When MgFeCo2C in C2/m is calculated with r²SCAN, the E_f is 0.07 eV per atom.
When intermetallic Zr12CuIn3 in P4/mmm, no. 123 is calculated with r²SCAN, the E_f is -0.20 eV per atom.
We ran r2SCAN+U on cerium nickel neptunium oxide (CeNiNpO6) in P-31c, no. 163 and found that its E_f is -2.75 eV per atom.
We ran r2SCAN+rVV10 on C10H24N2O4 in C2/m, no. 12 and found that its E_f is -0.42 eV per atom.
We ran r2SCAN+rVV10 on AuAg2GeTe4 in I-42m, no. 121 and found that its E_f is -0.02 eV per atom.
When lithium gallium molybdenum oxide (LiGaMo2O8) in P-1, no. 2 is calculated with r²SCAN, the E_f is -2.15 eV per atom.
We ran r2SCAN+U on iron gold fluoride (FeAuF6) in R-3, no. 148 and found that its E_f is -1.81 eV per atom.
When Li2CrPoO6 in R3 is calculated with r²SCAN, the E_f is -1.65 eV per atom.
We ran r2SCAN+U+rVV10 on potassium sodium vanadium bromide (K3Na3VBr8) in R-3m, no. 166 and found that its E_f is -1.73 eV per atom.
When intermetallic MgCo6Zn6 in Immm, no. 71 is calculated with r²SCAN, the E_f is -0.03 eV per atom.
We ran r²SCAN on intermetallic TiPd5Au6 in Cmmm, no. 65 and found that its E_f is -0.24 eV per atom.
When cesium lead uranium sulfide (Cs2PbUS4) in P2/m, no. 10 is calculated with r2SCAN+rVV10, the E_f is -1.47 eV per atom.
When Tm3InN in Pm-3m is calculated with r²SCAN, the E_f is -1.22 eV per atom.
We ran r²SCAN on lanthanum copper silicide (La3CuSi2) in Pnma, no. 62 and found that its E_f is -0.64 eV per atom.
When barium protactinium neptunium oxide (Ba2PaNpO6) in Fm-3m, no. 225 is calculated with r²SCAN, the E_f is -3.42 eV per atom.
We ran r²SCAN on NdGeBO5 in P21/c, no. 14 and found that its E_f is -2.75 eV per atom.
When rubidium nickel gold bromide (Rb2NiAuBr6) in I4/mmm, no. 139 is calculated with r2SCAN+U+rVV10, the E_f is -1.01 eV per atom.
We ran r2SCAN+rVV10 on C24H24N10O8Zn in P-1, no. 2 and found that its E_f is -0.13 eV per atom.
We ran r2SCAN+U on Sr8Mg3FeMo4O24 in C2/m and found that its E_f is -2.79 eV per atom.
We ran r²SCAN on titanium tungsten arsenide (Ti2W3As4) in Cm, no. 8 and found that its E_f is -0.41 eV per atom.
When intermetallic TiVNi in P4/nmm, no. 129 is calculated with r²SCAN, the E_f is -0.21 eV per atom.
We ran r2SCAN+rVV10 on EuNa4Si2Po6 in C2, no. 5 and found that its E_f is -0.70 eV per atom.
We ran r2SCAN+U on strontium manganese oxide (Sr4Mn2O7) in P21/c, no. 14 and found that its E_f is -2.77 eV per atom.
We ran r2SCAN+U on copper tantalum oxide (CuTa2O6) in C2/m, no. 12 and found that its E_f is -2.59 eV per atom.
When Dy4Rh7Ge6 in Im-3m is calculated with r²SCAN, the E_f is -1.02 eV per atom.
We ran r²SCAN on zirconium vanadium selenide (Zr2VSe4) in C2/m, no. 12 and found that its E_f is -1.43 eV per atom.
We ran r²SCAN on LaPN2 in C2/c and found that its E_f is -1.16 eV per atom.
When C10H9Mo2N3O8 in P-1 is calculated with r2SCAN+rVV10, the E_f is -0.65 eV per atom.
When MgZr6Al in P4/mmm is calculated with r²SCAN, the E_f is -0.14 eV per atom.
When intermetallic CoPt6Cu in Fm-3m, no. 225 is calculated with r²SCAN, the E_f is -0.13 eV per atom.
When strontium holmium osmium oxide (Sr2HoOsO6) in C2/m, no. 12 is calculated with r²SCAN, the E_f is -2.77 eV per atom.
We ran r²SCAN on yttrium cobalt germanide (Y2Co2Ge3) in Cmcm, no. 63 and found that its E_f is -0.62 eV per atom.